Simulation summary

crystal; space group; case; functional; calculated largest spacing between adjacent energy levels near the Fermi level [eV]; calculated HOMO-LUMO gap [eV]
BeCsBr₃; R3m; Se incorporated on the Br sublattice, 1/27 substitution; r2SCAN; 3.371; 0.878
CuPt₂S₄; P2/m; Cd incorporated on the Cu sublattice, 1/4 substitution; r2SCAN; 0.295; 0.000
AsOF; Pna2₁; neutral O monovacancy, supercell of 24 atoms; HSE06+D3(BJ); 3.841; 3.841
BiCdKCl₆; P312; neutral Cl self-interstitial, supercell of 27 atoms; mBEEF; 2.630; 1.518